First-principles data

crystal & system & method & remark & result \\
\hline
gas-phase reaction AlMeCl2(py) → AlMeCl2 + pyridine & py: pyridine & ωB97M(2)//PBE0-D3(BJ) & this method missed its lab check & bond dissociation enthalpy, ΔH_298 147.1 kJ/mol \\
gas-phase reaction ZrH2 → ZrH + H & - & r2SCAN-D4//PBE0-D3(BJ) & not checked against measurements; a ground state's spin is unsure; spin-orbit coupling is treated only roughly & bond dissociation enthalpy, ΔH_298 284.0 kJ/mol \\
gas-phase reaction Be(NH2)2 → Be(NH2) + NH2 & - & ωB97M(2)//PBE0-D3(BJ) & not checked against measurements & bond dissociation enthalpy, ΔH_298 484.9 kJ/mol \\
gas-phase reaction MgCp(iPr) → MgCp + iPr & - & r2SCAN-D4//PBE0-D3(BJ) & not checked against measurements & bond dissociation enthalpy, ΔH_298 185.9 kJ/mol \\
gas-phase reaction Li(dmamp) → Li + dmamp & dmamp: 1-dimethylamino-2-methyl-2-propoxo & r2SCAN-D4//PBE0-D3(BJ) & not checked against measurements & bond dissociation enthalpy, ΔH_298 367.0 kJ/mol \\
gas-phase reaction LiEt → Li + Et & - & ωB97M(2)//PBE0-D3(BJ) & not checked against measurements & bond dissociation enthalpy, ΔH_298 166.5 kJ/mol \\
gas-phase reaction TaCl4(OtBu) → TaCl4 + OtBu & - & ωB97M(2)//PBE0-D3(BJ) & not checked against measurements & bond dissociation enthalpy, ΔH_298 417.3 kJ/mol \\
gas-phase reaction GeH2(SMe2) → GeH2 + Me2S & - & ωB97M-V//PBE0-D3(BJ) & not checked against measurements & bond dissociation enthalpy, ΔH_298 92.8 kJ/mol; ΔG$_{r}$ at 298 K and 1 bar 51 kJ/mol; ΔG$_{r}$ at 500 K and 1 bar 23 kJ/mol; ΔG$_{r}$ at 700 K and 1 bar -4 kJ/mol \\